Computed values

Calculations on the band of the antisymmetric deformation of SiH3 bonded to Ge (2 modes per cell) at the reacting site after the step SiH3CH3(g) → SiH3* + CH3* (at the two atoms of one dimer (bare Si and bare Ge)) on otherwise H-passivated Si(001)-(2×1) surface (2.4 nm² supercell) with DFT-PBEsol (remark: the product may have lower forms) yield a harmonic freq. (intensity-weighted avg.) of 889 cm⁻¹. With DFT (r2SCAN), we obtain for an O vacancy holding one H (charge 0; as H on metal; the missing O was bonded to 1 Ga and 2 Zn; nearest metals Ga at 1.8 Å, Zn at 1.9 Å, Zn at 1.9 Å, Zn at 3.2 Å and Zn at 3.3 Å) in a-GaZnO (Ga:Zn = 1:5) (remark: not checked against measurements; a learned potential made the glass; it may ionize in a larger cell; this form is never the stable one in HSE06) an In, Ga and H hyperfine-induced ESR width (SD of the full spectrum about its centre) of 134.6 mT, an rms width of the whole ESR spectrum from In, Ga and H hyperfine coupling with the dominant nucleus omitted of 3.2 mT and a participation ratio P of the spin distribution (~150-atom cell, whole cell = 1) of 0.030. Calculations on the point defect Ir_i in beta-Si3N4 (charge +1, spin 1, about S6 symmetry, nucleus: Si with 4 N at 1.71 to 1.76 Å, 2.81 Å from the atom with the most spin, mean of 6 alike) with PBEsol on HSE06 geometries (remark: the isotropic part lacks core polarization) yield an isotropic hyperfine interaction with the ²⁹Si nucleus of 0.66 MHz and a ²⁹Si dipolar hyperfine coupling T (A∥ = a_iso + 2T) of -0.49 MHz. Calculations on the reaction Cu(hfac)(cod)* → Cu(cyclo[CH2CH2CHCHCH2CHCHCH])(hfac)* + H* on Al/Cu-terminated θ-CuAl2(101) (cod: 1,5-cyclooctadiene, hfac: hexafluoroacetylacetonate) with harmonic transition-state theory on RPBE//rev-vdW-DF2 (remark: a bond is so stretched that an adsorbate may be little more than its pieces; it probably has a faster way to split; further bonds break past the saddle) yield a log10 of the reverse reaction rate per site in s⁻¹ at unit coverages and 300 °C of 4.4. Calculations on amorphous Ru72Al18O10 (melt-quenched) with DFT-PBEsol (remark: its elements have begun to separate, so it may depend on the cell's size; a learned potential made the glass) yield a typical distance from each O atom to its closest O neighbor of 2.50 angstrom, a typical interatomic distance from oxygen to the closest aluminum of 1.81 angstrom, a typical interatomic distance from oxygen to the closest ruthenium of 2.44 angstrom, a typical distance from each Al atom to its closest Al neighbor of 2.84 angstrom, a typical interatomic distance from aluminum to the closest ruthenium of 2.51 angstrom and a typical distance from each Ru atom to its closest Ru neighbor of 2.49 angstrom. Calculations on the ligand transfer Cl* + Ga(CH3)3 → CH3* + GaCl(CH3)2, which hands CH3 to a top Ni atom (originally bonded to 5 Cl) on (10-14) facet of NiCl2 (surface unit cell of 1.44 nm²) with r²SCAN+rVV10 (remark: its electronic state is in doubt; the product has a lower form) yield an equilibrium length of the newly formed C-Ni bond in the optimized product structure of 1.96 angstrom. With r²SCAN+rVV10//rev-vdW-DF2, we obtain for the reaction CH3* → CH2* + H* on Al/Ru-terminated RuAl(110) (remark: the same calculation in rev-vdW-DF2 missed its lab check; the slab's lower magnetic state isn't used) an activation energy (Ea) relative to the adsorbed reactant state of 0.31 eV. With r²SCAN on r²SCAN+rVV10 geometries, we obtain for a surface O atom (bonded to Si, and to Ru of the adsorbate; 1.1 Å below the adsorbate-free surface's top heavy atom; one of 2 alike) beside the adsorbed product of the step O-H* + O-Ru(EtCp)* → (O)2Ru* + EtCpH (earlier: Ru(EtCp)(dmpd) binds at O-H and loses dmpd as Hdmpd; dmpd = 2,4-dimethylpentadienyl) on amorphous SiO2 surface at a coverage of 4.1 OH per nm² (adsorbate coverage of 0.69 per nm²) (remark: one small patch, and a learned potential made the glass; the surface is metastable, as it has a lower form; the product may have lower forms) a Bader atomic charge q(O) in the electronic ground state of -1.36 e, an atoms-in-molecules (AIM) charge on O with the core vacancy present and its charge counted of -0.80 e, an O atomic spin moment (ground state) of 0.14 μ_B and a local spin moment of O in the presence of the core hole of 0.04 μ_B. With LAK ΔSCF on r²SCAN geometries, we obtain for a Ga atom (with a share of the trapped electrons; neighbours O at 1.83, 1.87 and 1.89 Å; nearest metal Ga at 2.32 Å; 4.73 Å from the defect) at an O vacancy holding one H (charge -1; as H on metal; the missing O was bonded to 3 Ga; nearest metals Ga at 1.8 Å, Ga at 1.8 Å, Ga at 2.5 Å, Ga at 3.4 Å and Ga at 3.7 Å) in amorphous Ga-Zn oxide (Ga:Zn = 5:1) (remark: not checked against measurements; a learned potential made the glass; metals trap two of the electrons; without the cell's charged background, about 0.2 eV higher per unit of positive charge) a ΔBE(Ga 2p) relative to the Ga mean in the defect-free film of -1.19 eV. With hybrid DFT (HSE06), we obtain for Ga on In's site next to Mg on In's site in bixbyite In2O3 (Ia-3) (charge 0, spin 1/2, on the In site with 6 O at a mean 2.18 Å and the In site with 6 O at a mean 2.19 Å, about C1 symmetry, nucleus: In with 5 O at 2.11 to 2.20 Å, 2.57 Å from the atom with the most spin) (remark: a lower, rearranged state exists; the isotropic part lacks core polarization) a smallest-magnitude principal component of the indium-115 hyperfine interaction of -194 MHz, an intermediate-magnitude principal value of the ¹¹⁵In hyperfine tensor of -198 MHz and a principal ¹¹⁵In hyperfine coupling constant of largest magnitude of -199 MHz. With BEEF-vdW on rescaled rev-vdW-DF2 geometries, we obtain for Ru in place of one Ti atom 4.2 Å below the Si-terminated C49-TiSi2(021) surface (axes a < c < b) (remark: the same calculation in rev-vdW-DF2 missed its lab check on pure metals; the real surface would probably be partly covered by its own adatoms) a ΔE_sub (Ru from Ru(s), Ti to Ti(s)) of 1.60 eV and a segregation energy ΔE_seg referenced to a like site 4.5 Å beneath the surface (negative values favour this site) of -0.06 eV. With G0W0@ωB97X-D3(BJ)//ωB97X-D3(BJ), we obtain for gaseous Ru(allyl)Br(CO) (name: (allyl)bromo(carbonyl)ruthenium) (remark: not checked against measurements) an IE of occupied level 19, numbered from the top with degenerate levels merged of 26.2 eV and an IE of occupied level 20, numbered from the top with degenerate levels merged of 34.5 eV. With HSE06 ΔSCF on r²SCAN+rVV10 geometries, we obtain for a C atom (in C6H17HfN2O; bonded to 3 H and C; one of 2 alike) of the adsorbed product of the step O-Hf(NEtMe)3* + H2O → O-Hf(NEtMe)2(OH)* + HNEtMe (earlier: Hf(NEtMe)4 binds at O-H and loses NEtMe as HNEtMe) on hydroxylated (-111) surface of monoclinic ZrO2 with 4.5 bridging OH groups per nm² (adsorbate coverage of 0.75 per nm²) (remark: not checked against measurements; the product may have lower forms) a C 1s binding energy shift relative to C bonded to 3 H and one C in gas-phase Hf(NEtMe)4 of -0.81 eV. Calculations on the A step (close-packed, with a square microfacet) on the (111) surface of Co (Fm-3m) (unreconstructed, one layer high, from the vicinal (223) surface with terraces 9.9 Å wide) with DFT-PBEsol (remark: the same calculation in r2SCAN+rVV10 missed its lab check) yield a ledge formation energy per edge repeat unit of 527 meV and a formation energy per unit length of step edge of 215.2 meV/Å. Calculations on an ordered monolayer of the amine C4H11N (R-NH2 → RNH2*, R = butyl) on clean ZrN(100) (areal density 3.82 nm⁻², 2-molecule supercell) with rev-vdW-DF2 (remark: this kind of calculation missed its lab check; such changes were mostly too negative; its size may be too small, as electrons can leak through the layer) yield a work function difference (coated minus uncoated) of -0.96 eV. With DFT (r2SCAN), we obtain for Ru (Fm-3m, cubic) (uniaxial tension along [100] superimposed on a constant hydrostatic pressure of 8 GPa, other stress components relaxed, stress and strain relative to the hydrostatic state) a relative change in volume ΔV/V0 under 1% tensile strain of 0.3 %, a relative change in volume ΔV/V0 under 2.5% tensile strain of 0.8 %, a relative change in volume ΔV/V0 under 5% tensile strain of 1.9 % and a relative change in volume ΔV/V0 under 7.5% tensile strain of 3.0 %.